the reaction SiHOH* → SiOH* + H* on Ru(0001) by RPBE//rev-vdW-DF2 (remark: not checked against measurements; a bond is so stretched that an adsorbate may be little more than its pieces) -> energy of reaction with all species adsorbed separately -0.15 eV
decomposition of surface-bound CH$_3$CHCHC to CH$_2$CHCHC* and H* on Ru/Si-terminated CsCl-type RuSi (110) by r2SCAN+rVV10//rev-vdW-DF2 (remark: not checked against measurements) -> energy of reaction with all species adsorbed separately 0.56 eV
methylated a-SiO$_2$ (SiOCH model) with 2.8 Si-CH$_3$ and 1.4 OH per nm², reaction [C2H3O2]* + Ru(EtCp)2 → EtCp* + [C2H3O2]Ru(EtCp) (Ru(EtCp)2 = bis(ethylcyclopentadienyl)ruthenium) at a full inhibitor layer of acetic acid (bound by AcOH + OH* → C2H3O2* + H2O; 0.7 per nm²), 1.45 nm² periodic slab model by HSE06-D3(BJ)//r2SCAN+rVV10 (remark: not checked against measurements; one patch of a glass that a learned potential made; the slab may have a lower form) -> reaction energy from the separated reactants to the separated products 2.74 eV
amorphous HfO2 with 6.7 OH per nm², reaction Hf(NMe2)4 → HfC8H24N4(H)* (in which the surface's O-H bond parts, with what it took from the surface in brackets; Hf(NMe2)4 = tetrakis(dimethylamido)hafnium) at a full inhibitor layer of methanesulfonic acid (bound by MeSO3H + OH* → CH3SO3* + H2O; 4.2 per nm²), less one molecule per cell,, 1.19 nm² cell by optB88-vdW//r2SCAN+rVV10 (remark: not checked against measurements; one patch of a glass that a learned potential made; the reference layer relaxed to a lower form) -> reaction energy before product desorption, relative to the separated reactants -1.29 eV
the reaction CH2CHC(O)CHCCHC* + O* → CHCHC(O)CHCCHC* + OH* on Ni(111) by rev-vdW-DF2 (remark: not checked against measurements) -> energy of reaction with all species adsorbed separately 0.31 eV
β-Si$_3$N$_4$(0001) with 6.0 OH/nm² and 6.0 NH/nm², reaction N-H* + Mo(C6H6)2 → N-Mo(C6H6)(C6H6·H)*, 1.50 nm² periodic slab model by rev-vdW-DF2//r2SCAN+rVV10 (remark: not checked against measurements; a structure isn't fully relaxed; the path runs on past a lower product; the path was followed in a higher electronic state; the slab has a lower form) -> reaction energy before product desorption, relative to the separated reactants 2.00 eV
otherwise clean Si(001)-(2×1) surface, reaction AsH* → As* + H* (decomposition of an adsorbed fragment; the group's H moves to a surface Si atom that is three or more bonds from its site) bridging neighbouring atoms of two dimers in one row (Si and Si), 2.36 nm² simulation cell by HSE06-D3(BJ)//r2SCAN+rVV10 (remark: not checked against measurements; the path was followed in a higher electronic state; the reference surface relaxed to a lower form) -> Δ$_r$E -0.74 eV
surface decomposition of AlCl$_2$* to AlCl* + Cl* on the Al termination of Al$_3$Ti(110) by r2SCAN+rVV10//rev-vdW-DF2 (remark: this method puts whole depositions too far uphill) -> energy of reaction with all species adsorbed separately 0.35 eV
amorphous Ta$_2$O$_5$ film surface with an areal OH density of 4.7/nm², reaction [C5H7O2]* + Ru(tmm)(CO)3 → [C5H7O2]Ru(tmm)(CO)2* + CO (Ru(tmm)(CO)3 = tricarbonyl(trimethylenemethane)ruthenium) at a full inhibitor layer of acetylacetone (enol) (bound by Hacac + OH* → C5H7O2* + H2O; 3.1 per nm²), 1.27 nm² periodic slab model by HSE06-D3(BJ)//r2SCAN+rVV10 (remark: not checked against measurements; one patch of a glass that a learned potential made; the slab has a lower form) -> reaction energy before product desorption, relative to the separated reactants 1.02 eV, reaction energy from the separated reactants to the separated products 1.03 eV
dissociation of adsorbed MoI$_2$ into adsorbed MoI and I on Mo/N-terminated β-Mo$_2$N(001) by r2SCAN+rVV10//rev-vdW-DF2 (remark: this method puts whole depositions too far uphill; the program warned about an electronic state) -> energy of reaction with all species adsorbed separately -0.05 eV
bare molybdenum(110), reaction MoO2Cl2 → MoO2Cl* + Cl* at a full inhibitor layer of diethyl sulfide (bound by Et2S → C2H5S* + C2H5*; 2.6 per nm²), less one molecule per cell,, 1.54 nm² periodic slab model by rev-vdW-DF2//r2SCAN+rVV10 (remark: not checked against measurements; the reference layer relaxed to a lower form) -> reaction energy before product desorption, relative to the separated reactants -4.52 eV
otherwise clean Ge(001)-(2×1) surface, reaction SiH2* → Si* + H2(g) (elimination from an adsorbed fragment; the group's H leaves with one of its own H atoms) bridging neighbouring atoms of two dimers in one row (Ge and Ge), 2.56 nm² simulation cell by HSE06-D3(BJ)//r2SCAN+rVV10 (remark: not checked against measurements) -> reaction energy including product desorption 1.17 eV, ΔE$_r$ to the adsorbed product state, prior to desorption 1.06 eV, desorption energy E$_{des}$ (gaseous product) 0.11 eV
H-covered Si(001)-2×1, with one P atom just under the site, reaction SiCl2(g) + H* → SiHCl2* (insertion in a surface bond) at a surface Si atom, 2.36 nm² cell by HSE06-D3(BJ)//r2SCAN+rVV10 (remark: not checked against measurements; its electronic state is in doubt; other bonds change too) -> E(product) − E(separated reactants) -2.13 eV
reaction Rh(hfac)(CO)2* → Rh(CF3C(O)CC(CF3)O)(CO)2* + H* on Rh(111), hfac: hexafluoroacetylacetonate by RPBE//rev-vdW-DF2 (remark: this method puts whole depositions too far uphill) -> energy of reaction with all species adsorbed separately 0.26 eV
reaction SiBr4* → SiBr3* + Br* on Si-terminated ZrSi2(021) (axes c < a < b) by RPBE//rev-vdW-DF2 (remark: not checked against measurements) -> energy of reaction with all species adsorbed separately -1.40 eV
reaction Ru(cyclo[C(CHCH3)CHCHCHCH])(EtCp)* → Ru(EtCp)* + cyclo[C(CHCH3)CHCHCHCH]* on Al-terminated RuAl(100) by RPBE//rev-vdW-DF2 (remark: this method puts whole depositions too far uphill; a bond is so stretched that an adsorbate may be little more than its pieces) -> energy of reaction with all species adsorbed separately -1.49 eV
step in which adsorbed CoH(PF$_3$)$_4$ and adsorbed H react to give adsorbed Co(PF$_3$)$_4$ and adsorbed H$_2$ on Al/Co-terminated CoAl(110) by rev-vdW-DF2 (remark: this method puts whole depositions too far uphill) -> energy of reaction with all species adsorbed separately -0.37 eV
bare W(110), reaction [C6H13S]* + HfCl4 → Cl* + [C6H13S]HfCl3 at a full inhibitor layer of hexanethiol (bound by HexSH → C6H13S* + ½ H2; 6.1 per nm²), less one molecule per cell,, 1.48 nm² cell by r2SCAN+rVV10 (remark: not checked against measurements; the reference layer relaxed to a lower form) -> reaction energy from the separated reactants to the separated products 2.41 eV
Nb(110) with 3.3×10¹⁴ F/cm² on its terrace, etch step *NbO + *F → NbOF(g) (the Nb is an adatom, and takes F from the terrace), in-plane supercell area: 1.23 nm2 by r2SCAN+rVV10 (remark: not checked against measurements) -> reaction energy with the products still adsorbed 0.25 eV, E(adsorbed product, lowest form found) − E(reactant state) -0.21 eV
amorphous TiO2 with 4.1 OH per nm², reaction O-H* + Hf(MeCp)2Me2 → O-Hf(MeCp)2Me* + CH4 (Hf(MeCp)2Me2 = dimethylbis(methylcyclopentadienyl)hafnium), 1.46 nm² cell by r2SCAN+rVV10 (remark: not checked against measurements; one patch of a glass that a learned potential made) -> reaction energy before product desorption, relative to the separated reactants -3.16 eV, reaction energy from the separated reactants to the separated products -2.87 eV, desorption energy E$_{des}$ of the gas-phase product 0.29 eV
Ir(CH$_2$CHCH$_2$)$_3$* ⟶ Ir(CH$_2$CHCH$_2$)$_2$(CH$_2$CHCH)* + H* at the Si-terminated (011) facet of IrSi (lattice constants b < a < c) by optB88-vdW//rev-vdW-DF2 (remark: this method puts whole depositions too far uphill) -> energy of reaction with all species adsorbed separately -0.70 eV
the reaction Ta((CH3)3CN)* → Ta* + (CH3)3CN* on Al-terminated Al3Ta(110) by optB88-vdW//rev-vdW-DF2 (remark: this method puts whole depositions too far uphill) -> energy of reaction with all species adsorbed separately 0.69 eV
bare TiN(100) surface, reaction SiMe(NMe2)3 → C7H20N3Si* + H* (by C-H scission, with the H going to the surface's N; SiMe(NMe2)3 = tris(dimethylamino)(methyl)silane), 1.16 nm² periodic slab model by r2SCAN+rVV10 (remark: not checked against measurements) -> reaction energy before product desorption, relative to the separated reactants -0.41 eV
H-passivated Si(001)-2×1, except at the reaction site, with a single subsurface Ge atom just below that site, reaction Cl* + H* → HCl(g) (recombinative desorption) at neighbouring atoms of two dimers in one row (Si-Cl and Si-H), 2.36 nm² simulation cell by HSE06-D3(BJ)//r2SCAN+rVV10 with a ωB97M-V cluster correction (remark: not checked against measurements) -> ΔE$_r$ to the adsorbed product state, prior to desorption 3.20 eV